Formula & Symmetry & System & Functional & Remark & γ$_{surf}$ [J/m^2] & lab value \\
\hline
(0001)-oriented ilmenite NiTiO$_{3}$ surface & - & 4.6 Å thick layer & PBEsol+U & doubtful: it includes the strain energy of another functional's geometry & 2.23 & - \\
(111)-oriented PdPt$_{3}$ surface & Pm$\bar{3}$m & 9.1 Å thick layer & MACE-MPA-0 (machine-learned potential) & - & 1.62 & - \\
In5P2Sb3 & Imm2 & (100) surface, 4.4 Å film & LDA & doubtful: it includes the strain energy of another functional's geometry & 0.48 & - \\
WN & P63mc & (10-10) surface, 5.0 Å film & PBEsol & - & 1.41 & - \\
(10$\bar{1}$0)-oriented ZrSiC$_{2}$ surface & P6$_{3}$mc & 8.6 Å thick layer & PBEsol & - & 1.30 & - \\
(001)-oriented ZnBi surface & Pbca & 12.7 Å thick layer & PET-OMat-S (machine-learned potential) & - & 0.12 & - \\
(001)-oriented CrB-type CaSi surface & - & 7.7 Å thick layer & PBE+rVV10L & doubtful: it includes the strain energy of another functional's geometry & 0.95 & - \\
(100)-oriented HfNi$_{2}$Si$_{2}$ surface & I4/mmm & 5.6 Å thick layer & PBE & doubtful: it includes the strain energy of another functional's geometry & 2.19 & - \\
(111)-oriented L12-ordered Au$_{3}$Ag surface & - & 7.0 Å thick layer & AM05 & doubtful: it includes the strain energy of another functional's geometry & 1.19 & - \\
WP2 & Cmc21 & (010) surface, 11.1 Å film & r²SCAN & doubtful: it includes the strain energy of another functional's geometry & 1.54 & - \\
(001)-oriented rock-salt PbS surface & Fm$\bar{3}$m & 11.7 Å thick layer & PBEsol & - & 0.24 & - \\
(110)-oriented TiCo surface & Pm$\bar{3}$m & 12.5 Å thick layer & LDA & doubtful: it includes the strain energy of another functional's geometry & 2.26 & - \\
CdZn3O4 & Cm & (010) surface, 6.6 Å film & PBEsol & - & 0.89 & - \\
MnPd4Zn & P21/m & (010) surface, 6.2 Å film & r²SCAN & not the ground state; doubtful: it includes the strain energy of another functional's geometry & 1.58 & - \\
(110)-oriented CsSrCl$_{3}$ surface & Cmcm & 4.1 Å thick layer & PBEsol & - & 0.28 & - \\
GaSb & I-4m2 & (100) surface, 5.4 Å film & LDA & doubtful: it includes the strain energy of another functional's geometry & 0.38 & - \\
(111)-oriented α′-Ag$_{3}$In surface & - & 4.9 Å thick layer & PET-MAD-S 1.6 (machine-learned potential) & - & 0.71 & - \\
(110)-oriented NbC surface & F$\bar{4}$3m & 3.4 Å thick layer & SevenNet-0 (machine-learned potential) & - & 2.02 & NbC (Fm-3m): mean surface energy = 2.35 J/m² \\
(100) Cs2PdI6 surface & I4/mmm & 17.7 Å thick film & PBEsol & - & 0.13 & - \\
Si4C3Ge & Cm & (010) surface, 6.4 Å film & PBE & - & 0.94 & - \\
(100)-oriented ordered Hf$_{0.5}$Zr$_{0.5}$O$_{2}$ surface & I$\bar{4}$m2 & 4.0 Å thick layer & PBEsol & - & 0.91 & - \\
(11$\bar{2}$0)-oriented ordered Mg$_{0.5}$Cd$_{0.5}$S$_{0.5}$Se$_{0.5}$ surface & P3m1 & 4.2 Å thick layer & r²SCAN & - & 0.41 & - \\
(11$\bar{2}$0)-oriented BeZnO$_{2}$ surface & P3m1 & 5.9 Å thick layer & PW91 & doubtful: it includes the strain energy of another functional's geometry & 0.91 & - \\
(010)-oriented diaspore-type HGaO$_{2}$ surface & - & 6.0 Å thick layer & PBE & doubtful: it includes the strain energy of another functional's geometry & 1.15 & - \\
WMoN2 & Pnnm & (100) surface, 7.3 Å film & PET-MAD-S 1.6 (machine-learned potential) & - & 2.23 & - \\
(110)-oriented Co surface & Fm$\bar{3}$m & 3.7 Å thick layer & PBE & doubtful: it includes the strain energy of another functional's geometry & 3.42 & Co (Fm-3m): mean surface energy = 2.282 J/m² (high temperature, near melting point) \\
(11$\bar{2}$0)-oriented AlInO$_{3}$ surface & R3c & 7.7 Å thick layer & PBEsol & - & 1.39 & - \\
(110)-oriented theta-Al$_{2}$O$_{3}$ surface & C2/m & 5.7 Å thick layer & PBE & - & 1.41 & Al2O3 (phase not stated): mean surface energy = 0.905 J/m² (face) \\
Mg2CdO3 & P-3m1 & (10-10) surface, 8.1 Å film & PBE+D3 & doubtful: it includes the strain energy of another functional's geometry & 2.52 & - \\
(100)-oriented BaTa$_{2}$O$_{6}$ surface & Pbam & 9.1 Å thick layer & PBEsol & - & 0.82 & - \\
(100)-oriented tetragonal ZrOS surface & P4/nmm & 10.7 Å thick layer & PBEsol & - & 1.01 & - \\
BaMn2P2 & I4/mmm & (101) surface, 10.9 Å film & PET-OMat-S (machine-learned potential) & - & 1.07 & - \\